Computed values

Formula; Symmetry; Functional; Average electron effective mass [m_0]
LiK3SiO4; P21/c, No. 14; DFT (r2SCAN); 0.51